Calculated properties

r²SCAN+rVV10 run on monoclinic yttrium chromium manganese oxide (Y2CrMnO6) (space group P21/c, no. 14), neutral manganese on the yttrium site, supercell of 40 atoms (remark: not the ground state) finished: total spin magnetic moment of the cell = 32 Bohr magnetons, maximum local spin moment = 4.303 Bohr magnetons
TASK run on monoclinic tantalum tungsten oxide (TaWO4) (space group Cm, no. 8), neutral vacancy on the tungsten sublattice, supercell of 36 atoms finished: DOS within ~0.4 eV of E_F = 0.222 states/eV per atom
DFT (r2SCAN) run on cubic Nb-In compound Nb3In (space group Pm-3n, no. 223), hafnium-on-niobium substitution, 1-in-24 replacement finished: a-axis length = 5.320 Å, average bond length at the dopant site (14 nearest neighbors) = 3.118 Å, relative change in volume per atom = 0.745 %
DFT (r2SCAN) run on (110)-oriented orthorhombic Sn2PbS2Se surface (space group Cmc21, no. 36), 5.7 Å thick finished: surface energy σ = 0.07 J/m²
DFT-PBEsol run on (010)-oriented monoclinic Y6CSe3S2 surface (space group C2/m, no. 12), 11.6 Å thick finished: workfunction = 2.89 eV
MS-PBEl run on tetragonal Ca-Mg-La compound Ca2Mg3La (space group P4/mmm, no. 123) (remark: doubtful: it includes the strain energy of another functional's geometry) finished: formation energy from the elements = -0.07 eV per atom
DFT-PBEsol run on Pd2NiTe2 (space group Ibam) finished: DOS within ~0.2 eV of E_F = 0.570 states/eV per atom
DFT-PBEsol run on orthorhombic copper thallium telluride (CuTlTe2) (space group Fdd2, no. 43) finished: average volume per atom = 30.7 A^3/atom